Simulation summary

crystal, symmetry, case, functional, remark, isotropic ¹⁷O hyperfine coupling a [MHz], axial ¹⁷O hyperfine coupling b (A∥ = a + 2b) [MHz], quadrupole coupling eQVzz/h of ¹⁷O [MHz], net spin on the atom (in its Voronoi cell) [electrons]
HfZrO4, Pc, "F on O's site next to Y on Zr's site, polar orthorhombic phase, Hf and Zr in alternate (001) planes, charge -1, spin 1/2, on the O site with 1 Hf and 2 Zr at a mean 2.11 Å, about C1 symmetry, nucleus: O with 2 Zr at 2.01 to 2.21 Å and 1 Hf at 2.08 Å, 2.21 Å from the atom with the most spin", DD-PBE0 on HSE06 geometries, this charge is never the stable one, -4.21, -3.56, 1.74, 0.054